HfZr₃Ta₂N₆ in C2 was studied in PBEsol, where its density of states within about 0.4 eV of the Fermi energy equals 0.354 states/eV per atom and its Γ-point frequency of the computational cell's topmost phonon branch equals 578.0 1/cm.